Calculated properties

PBE run on ScNa3Br6 [No. 163] finished: density = 3.14 g/cm³, decomposition energy ΔE_d (compound minus competing phases) = 1 meV per atom, atomization energy per atom = 3.21 eV per atom